Simulation summary

crystal  space group  system  functional  remark  result
HfPt₂SSe₅  No. 8  -  HSE06+D3  -  unit cell dimension a 18.48 Å; b lattice parameter 3.682 Å; c 5.943 Å; theoretical density 8.179 g/cm³; average nearest-neighbor distance 2.491 Å; cell angle beta (conventional cell) 91.51 deg
Cu₃AgPb₂Te₆  No. 1  -1.5% uniaxial strain along [001]  r2SCAN  -  N(E) within ~0.4 eV of E_F 0.492 states/eV per atom; strain energy 0.848 meV atom⁻¹; tension-positive uniaxial stress -0.592 GPa
ScAsS4  I-4  -  HISS+SOC  -  CBM effective mass 0.75 m_0
Ge2SnS3  P-3m1  -  LAK  -  atomic volume 23 Å3/atom
LiRuS₃  No. 148  -  PBEsol  -  atomic volume 16 Å3/atom
NdSBr  No. 129  -  PBEsol  -  lowest q = 0 optical phonon frequency ν_opt (minus sign if imaginary) 58.79 cm-1
RhMnNi₂Se₈  No. 12  -  HSE06  not the ground state  calculated E_gap 0.0 eV
CoPtMn₂  No. 119  -  PET-OMat-S (machine-learned potential)  -  lowest q = 0 optical phonon frequency ν_opt (minus sign if imaginary) 138.7 cm-1
AgF2  Immm  +4.5% biaxial strain in the (010) plane, other dimensions held  rev-vdW-DF2  -  N(E) within ~0.2 eV of E_F 0.556 states/eV per atom; average Fermi velocity 2.135 10⁵ m/s; strain energy 25.00 meV atom⁻¹; average in-plane stress (tensile positive) 6.343 GPa
PdAgCuO₄  No. 74  -  r2SCAN  -  N(E) within ~0.4 eV of E_F 0.434 states/eV per atom
BiN9  R-3  -  HSE06+BSE  -  exciton binding energy (lowest direct state) 1.384 eV; E_X (lowest bright state) 3.083 eV
NaGaP  No. 12  -  HSE06  -  calculated E_gap 1.1 eV
In₃Se₂S  No. 156  -  r2SCAN+D3(BJ)  -  calculated E_g^dir 0.944 eV
CoNi2Cu2  Imm2  on the lattice of RuNi2Cu2  r2SCAN  -  average nearest-neighbor distance 2.507 Å; ⟨d_NN⟩ (Co site, 12-fold coordination) 2.536 Å
NpCo2  Fd-3m  -  PBEsol  -  net magnetic moment μ 0.7 Bohr magnetons per atom
lutetium sulfide  No. 166  -  PET-MAD-S 1.6+D3(BJ) (machine-learned potential)  -  atomic volume 25 Å3/atom
V4MnIr5  P4/mmm  -  MACE-MPA-0 (machine-learned potential)  without LO-TO splitting  highest Γ-point phonon frequency 274 cm-1
Sr₂NiTeO₆  No. 71  spins up-up-down  r2SCAN  -  largest atomic spin magnetic moment 1.680 μ_B; relative energy E_rel (ferromagnetic start = 0) -42.39 meV per Ni atom
Nb3Cu  Pm-3n  -  r2SCAN  -  isotropic Poisson ratio (VRH) 0.329; v_L (polycrystal) 5.598 km/s; transverse sound velocity v_t of the polycrystalline aggregate 2.825 km/s; Debye temperature (elastic) 369.7 K
Hf₂ZrSnSe₈  No. 12  -  LDA  doubtful: it includes the strain energy of another functional's geometry  ΔH_f -1.0 eV per atom
ordered Cd₀.₅Zn₀.₅Se₀.₂₅Te₀.₇₅  No. 156  -  r2SCAN  -  atomic volume 30 Å3/atom
BaIr₂Ga₅  No. 71  -  PBEsol  -  N(E) within ~0.2 eV of E_F 0.445 states/eV per atom
CeAg₃Sb₂  No. 164  -  r2SCAN  -  atomic volume 23 Å3/atom
AlGaSSe₂  No. 25  -  HSE06  -  calculated E_gap 3.1 eV
CsSnH  P21/m  -  PBEsol  -  ΔH_f -0.2 eV per atom
W₄Cr₃  No. 166  -  PBEsol  -  B_0 295 GPa
HfClI3  P63mc  -  r2SCAN+D3(BJ)  -  ΔH_f -1.5 eV per atom
Al₃B₄N₄P₃  No. 160  -  r2SCAN+rVV10  -  unit cell dimension a 2.951 Å; c 59.91 Å; theoretical density 3.011 g/cm³; average nearest-neighbor distance 1.794 Å
Ni₅Si  No. 12  -  r2SCAN  -  atomic volume 10 Å3/atom
Sr4Se3  R-3m  -  optPBE-vdW  -  ΔH_f -1.8 eV per atom
TbRu₂GeC  No. 63  -  r2SCAN  -  calculated E_gap 0.0 eV
LaRu₃Ni₂  No. 191  -  r2SCAN  -  ΔH_f 0.0 eV per atom